Computed values

crystal & system & method & remark & In IAO charge (ground state) [e] \\
\hline
Al$_2$O$_3$ on InP(001) with In termination & In atom (bonded to 1 O at 2.07 Å and 2 P at 2.46 to 2.55 Å; 0.0 Å from the defect's centre; 0.9 Å into the InP from the interface) at an In dangling bond (backed by two P and one O) (charge +1; 0.9 Å into the InP from the interface) in a stack & hybrid DFT (HSE06) & one small model of the interface; includes a wider rearrangement of the stack & 0.74 \\